Calculated properties

crystal; symmetry; system; functional; calculated bandgap [eV]; measured
spinel Mg2SiO4; -; -; DD-r2SCANH; 9.19; Mg2SiO4 (forsterite, Pnma): band gap 8.8 eV
Cs2MgPd2Se4; Fmmm; -; HSEsol; 1.58; -
ordered ThTe0.5Se2.5; Pm; -; HSE06 hybrid DFT; 1.54; -
TlHgF3; Pnma; -; HSE06 hybrid DFT; 3.88; -
ordered Ba0.45Sr0.55O; P4/mmm; start: r²SCAN; GW (G0W0@r2SCAN); 3.67; -
Cs4Ni3RhO8; Amm2; -; r2SCAN meta-GGA; 0.11; -
elpasolite Cs2KScCl6; -; -; GW (G0W0@r2SCAN); 7.69; -
ordered W0.5Mo0.5O3; P3; start: r²SCAN; GW (G0W0@r2SCAN); 3.69; -